Computed values

We ran LAK on GaAl2P2As (Imm2) and found that its mean atomic volume is 21.8 Å3/atom.